Computed values

* gaseous B(vinyl)Cl2, name: dichloro(vinyl)borane: ωB97M-V//ωB97X-D3(BJ) C 2p weight in the excess-electron MO of the relaxed anion 54 %, B 2p weight in the excess-electron MO of the relaxed anion 26 %, Cl 3p weight in the excess-electron MO of the relaxed anion 9 %, portion of the geometry-optimised anion's extra-electron orbital falling outside the shells occupied in the free atoms 10 %, r_rms of the extra electron's orbital in the relaxed anion 2.0 angstrom
* gaseous Ir(acac)(CO)2, name: (acetylacetonato)dicarbonyliridium: ωB97M-V//ωB97X-D3(BJ) C 2p weight in the excess-electron MO of the relaxed anion 62 %, O 2p weight in the excess-electron MO of the relaxed anion 23 %, H 1s weight in the excess-electron MO of the relaxed anion 9 %, portion of the geometry-optimised anion's extra-electron orbital falling outside the shells occupied in the free atoms 5 %, r_rms of the extra electron's orbital in the relaxed anion 2.1 angstrom
* gaseous C2F2, name: difluoroacetylene: ωB97M-V//ωB97X-D3(BJ) C 2p weight in the excess-electron MO of the relaxed anion 56 %, C 2s weight in the excess-electron MO of the relaxed anion 21 %, F 2p weight in the excess-electron MO of the relaxed anion 11 %, portion of the geometry-optimised anion's extra-electron orbital falling outside the shells occupied in the free atoms 12 %, r_rms of the extra electron's orbital in the relaxed anion 1.6 angstrom
* gaseous CH2Cl, name: chloromethyl radical: ωB97M-V//ωB97X-D3(BJ) C 2p weight in the excess-electron MO of the relaxed anion 70 %, C 2s weight in the excess-electron MO of the relaxed anion 14 %, Cl 3p weight in the excess-electron MO of the relaxed anion 13 %, r_rms of the extra electron's orbital in the relaxed anion 1.5 angstrom
* gaseous Mo(CO)4(PMe3), name: tetracarbonyl(trimethylphosphine)molybdenum: ωB97M-V//ωB97X-D3(BJ) C 2p weight in the excess-electron MO of the relaxed anion 40 %, Mo 4d weight in the excess-electron MO of the relaxed anion 22 %, O 2p weight in the excess-electron MO of the relaxed anion 16 %, Mo 5s weight in the excess-electron MO of the relaxed anion 5 %, C 2s weight in the excess-electron MO of the relaxed anion 5 %, portion of the geometry-optimised anion's extra-electron orbital falling outside the shells occupied in the free atoms 8 %
* gaseous IrBr(CO)3, name: bromotricarbonyliridium: ωB97M-V//ωB97X-D3(BJ) C 2p weight in the excess-electron MO of the relaxed anion 47 %, O 2p weight in the excess-electron MO of the relaxed anion 19 %, Ir 5d weight in the excess-electron MO of the relaxed anion 13 %, Br 4p weight in the excess-electron MO of the relaxed anion 6 %, C 2s weight in the excess-electron MO of the relaxed anion 5 %, portion of the geometry-optimised anion's extra-electron orbital falling outside the shells occupied in the free atoms 10 %
* gaseous W(C2Me2)(CO)4, name: (2-butyne)tetracarbonyltungsten: ωB97M-V//ωB97X-D3(BJ) C 2p weight in the excess-electron MO of the relaxed anion 41 %, W 5d weight in the excess-electron MO of the relaxed anion 29 %, O 2p weight in the excess-electron MO of the relaxed anion 18 %, C 2s weight in the excess-electron MO of the relaxed anion 5 %, portion of the geometry-optimised anion's extra-electron orbital falling outside the shells occupied in the free atoms 5 %, r_rms of the extra electron's orbital in the relaxed anion 2.3 angstrom
* gaseous BMe3(NCMe), name: (acetonitrile)trimethylboron: ωB97M-V//ωB97X-D3(BJ) C 2p weight in the excess-electron MO of the relaxed anion 38 %, N 2p weight in the excess-electron MO of the relaxed anion 34 %, C 2s weight in the excess-electron MO of the relaxed anion 11 %, H 1s weight in the excess-electron MO of the relaxed anion 6 %, portion of the geometry-optimised anion's extra-electron orbital falling outside the shells occupied in the free atoms 11 %, r_rms of the extra electron's orbital in the relaxed anion 1.9 angstrom